{"compound": "cubic Bi7Ag8TlCs16Cl48", "space_group": "Fm-3m, no. 225", "method": "HSEsol", "enthalpy of formation [eV atom⁻¹]": -1.5}